DFT results

When TaSb₃O₈ [#7] is calculated with r2SCAN, the shear modulus μ is 70 GPa and the Young's modulus E is 167 GPa.